Q: What does DFT (r2SCAN) give for Li2BiCu4O8 in I4/mmm?
A: The formation energy is -1.0 eV per atom.

Q: What does DFT-PBEsol give for RbBa7Sc4Nb4O24 in P-43m?
A: The formation energy is -3.1 eV per atom.